Simulation summary

ErAgSe2 in P212121 by r2SCAN+rVV10 → formation energy from the elements -1.41 eV/atom